## reaction CH* → C* + H* on Si-terminated TiSi(210) (axes b < c < a)
harmonic transition-state theory on optB88-vdW//rev-vdW-DF2 results
remark: the same calculation in rev-vdW-DF2 missed its lab check on barriers; the surface itself rearranges
base-10 logarithm of the per-site reverse rate constant in s⁻¹ at 300 °C and unit coverages: 6.5

## CoH* -> Co* + H* on CoAl(110) terminated by both Al and Co
harmonic transition-state theory on RPBE//rev-vdW-DF2 results
remark: may include the slab's own magnetism; the program warned about an electronic state
base-10 logarithm of the per-site reverse rate constant in s⁻¹ at 300 °C and unit coverages: 9.0

## the reaction CoH(PF3)4* → Co(PF3)4* + H* on Si-terminated CoSi2(111)
harmonic transition-state theory on rev-vdW-DF2 results
remark: this method missed its lab check on barriers; the surface itself rearranges
base-10 logarithm of the per-site reverse rate constant in s⁻¹ at 300 °C and unit coverages: 9.9

## reaction Mo(N(CH3)2)2(NH3)* → Mo(N(CH3)2)2* + NH3* on Mo/N-terminated β-Mo2N(001)
harmonic transition-state theory on optB88-vdW//rev-vdW-DF2 results
remark: the same calculation in rev-vdW-DF2 missed its lab check on barriers; the program warned about an electronic state
base-10 logarithm of the per-site reverse rate constant in s⁻¹ at 300 °C and unit coverages: 4.6

## elementary step BCl2* → BCl* + Cl* on B-covered Ru(0001) with 23.6 preadsorbed B atoms per nm², surface cell area 1.02 nm²
harmonic transition-state theory on rev-vdW-DF2 results
remark: this method missed its lab check on clean surfaces' barriers; the surface itself rearranges; the layer has a lower arrangement that the search missed; the barrier may be too high, as the path starts above the reactants' lowest state; the layer rearranges into a lower form than its reference; the search may have missed a lower arrangement of the layer
base-10 logarithm of the per-site reverse rate constant in s⁻¹ at 300 °C and unit coverages: 1.8

## SiI3OH(ads) → SiI2OH(ads) + I(ads) on hexagonal MoSi2(10-11) (Si termination)
harmonic transition-state theory on optB88-vdW//rev-vdW-DF2 results
remark: the same calculation in rev-vdW-DF2 missed its lab check on barriers; the surface itself rearranges
base-10 logarithm of the per-site reverse rate constant in s⁻¹ at 300 °C and unit coverages: -5.3

## splitting of adsorbed IrF into iridium and fluorine adatoms on the (211) face of iridium already covered with 16.4 boron atoms per square nanometer, surface cell area 1.09 nm²
harmonic transition-state theory on optB88-vdW//rev-vdW-DF2 results
remark: the same calculation in rev-vdW-DF2 missed its lab check on clean surfaces' barriers; the surface itself rearranges; an adsorbed state may be short-lived; the saddle has no imaginary mode on a rigid slab
base-10 logarithm of the per-site reverse rate constant in s⁻¹ at 300 °C and unit coverages: 0.0

## the reaction CCHCHCHCCHCHC* → CHCHCHC* + CCHCHC* on Rh(111) precovered with 6.0 O per nm², 1.01 nm² cell
harmonic transition-state theory on r2SCAN+rVV10//rev-vdW-DF2 results
remark: the same calculation in rev-vdW-DF2 missed its lab check on clean surfaces' barriers; the layer rearranges into a higher form than its reference, and a lower one may exist; the slab's lower magnetic state isn't used; may be too fast, as any rise to the separated fragments isn't counted
base-10 logarithm of the per-site reverse rate constant in s⁻¹ at 300 °C and unit coverages: 5.1

## reaction Al(CH3)(Cp)* → Al(CH3)* + (Cp)* on Al-terminated θ-CuAl2(001)
harmonic transition-state theory on r2SCAN+rVV10//rev-vdW-DF2 results
remark: the same calculation in rev-vdW-DF2 missed its lab check on barriers
base-10 logarithm of the per-site reverse rate constant in s⁻¹ at 300 °C and unit coverages: 8.8

## reaction C2* → 2 C* on Si-terminated C54-TiSi2(111)
harmonic transition-state theory on rev-vdW-DF2 results
remark: this method missed its lab check on barriers; the surface itself rearranges
base-10 logarithm of the per-site reverse rate constant in s⁻¹ at 300 °C and unit coverages: 0.0

## dissociation of adsorbed NbBr4 into NbBr3* and Br* on Si-terminated NbSi2(10-12)
harmonic transition-state theory on optB88-vdW//rev-vdW-DF2 results
remark: the same calculation in rev-vdW-DF2 missed its lab check on barriers; the surface itself rearranges
base-10 logarithm of the per-site reverse rate constant in s⁻¹ at 300 °C and unit coverages: 5.7

## dissociation step *CH3C(CH3)NC(CH3)N → *CH3C(CH3)N + *CH3CN on the (100) facet of CoSi terminated by both Co and Si
harmonic transition-state theory on r2SCAN+rVV10//rev-vdW-DF2 results
remark: the same calculation in rev-vdW-DF2 missed its lab check on barriers; the slab's lower magnetic state isn't used
base-10 logarithm of the per-site reverse rate constant in s⁻¹ at 300 °C and unit coverages: 1.5

## step in which adsorbed Al(C2H5)2 and adsorbed TaBr5 react to give adsorbed Al(C2H5)2Br and adsorbed TaBr4 on Al-terminated Al3Ta(110)
harmonic transition-state theory on rev-vdW-DF2 results
remark: this method missed its lab check on barriers
base-10 logarithm of the per-site reverse rate constant in s⁻¹ at 300 °C and unit coverages: -0.9

## surface reaction MoOI2_ads → MoI2_ads + O_ads on single-crystal Mo(111)
harmonic transition-state theory on RPBE//rev-vdW-DF2 results
base-10 logarithm of the per-site reverse rate constant in s⁻¹ at 300 °C and unit coverages: 8.7

## elementary step CH* → C* + H* on Al3Sc(111) (Al/Sc-terminated)
harmonic transition-state theory on RPBE//rev-vdW-DF2 results
remark: an adsorbed atom has sunk below the surface
base-10 logarithm of the per-site reverse rate constant in s⁻¹ at 300 °C and unit coverages: -1.4

## the reaction Al(C2H5)3* + TiBr4* → Al(C2H5)3Br* + TiBr3* on Al-terminated γ-TiAl(110)
harmonic transition-state theory on r2SCAN+rVV10//rev-vdW-DF2 results
remark: the same calculation in rev-vdW-DF2 missed its lab check on barriers; the energy of spin polarization is rev-vdW-DF2's; the saddle is only one stage's, and another may be higher; DFT didn't follow the whole path; the slab's lower magnetic state isn't used
base-10 logarithm of the per-site reverse rate constant in s⁻¹ at 300 °C and unit coverages: 10.0

## dissociation step PH(a) → H(a) + P(a) on Ni2Si(100) (δ phase, Ni termination, b < a < c)
harmonic transition-state theory on rev-vdW-DF2 results
remark: this method missed its lab check on barriers; the surface itself rearranges
base-10 logarithm of the per-site reverse rate constant in s⁻¹ at 300 °C and unit coverages: 9.2

## reaction CCCCC* → CCC* + C2* on Si-terminated PtSi(011) (axes b < a < c)
harmonic transition-state theory on optB88-vdW//rev-vdW-DF2 results
remark: the same calculation in rev-vdW-DF2 missed its lab check on barriers; the surface itself rearranges; a much lower path may exist
base-10 logarithm of the per-site reverse rate constant in s⁻¹ at 300 °C and unit coverages: 2.3

## reaction SiH3OC(CH3)(CHC(CH3)(O))* → acac* + SiH3* on Sc/Si-terminated ScSi(010) (axes c < a < b), acac: acetylacetonate
harmonic transition-state theory on optB88-vdW//rev-vdW-DF2 results
remark: the same calculation in rev-vdW-DF2 missed its lab check on barriers; the program warned about an electronic state; it probably has a faster way to split
base-10 logarithm of the per-site reverse rate constant in s⁻¹ at 300 °C and unit coverages: 5.3
log10 of the probability of reaction per surface impingement from the gas at 300 °C: 0.0

## conversion of adsorbed Al(CH3)3 and adsorbed RhF6 into adsorbed Al(CH3)3F and adsorbed RhF5 on Al/Rh-terminated RhAl(110)
harmonic transition-state theory on rev-vdW-DF2 results
remark: this method missed its lab check on barriers; further bonds break past the saddle
base-10 logarithm of the per-site reverse rate constant in s⁻¹ at 300 °C and unit coverages: -18.2

## dissociation of adsorbed W(CH3)2 into adsorbed W(CH3) and CH3 on the Si-terminated (112) surface of tetragonal WSi2
harmonic transition-state theory on RPBE//rev-vdW-DF2 results
remark: no saddle, as the path falls straight to the products
base-10 logarithm of the per-site reverse rate constant in s⁻¹ at 300 °C and unit coverages: 4.0

## dissociation of adsorbed TaBr3 into TaBr2* and Br* on Si-terminated TaSi2(10-12)
harmonic transition-state theory on RPBE//rev-vdW-DF2 results
base-10 logarithm of the per-site reverse rate constant in s⁻¹ at 300 °C and unit coverages: 9.5

## the reaction Ir(CH2CHCH2)3* + H* → Ir(CH2CHCH2)2* + CH3CHCH2* on Al/Ir-terminated IrAl(110)
harmonic transition-state theory on rev-vdW-DF2 results
remark: this method missed its lab check on barriers; a bond is so stretched that an adsorbate may be little more than its pieces; only an estimate, as no saddle converged
base-10 logarithm of the per-site reverse rate constant in s⁻¹ at 300 °C and unit coverages: -15.9

## surface reaction SiH3_ads → SiH2_ads + H_ads on single-crystal W(110)
harmonic transition-state theory on RPBE//rev-vdW-DF2 results
base-10 logarithm of the per-site reverse rate constant in s⁻¹ at 300 °C and unit coverages: 8.8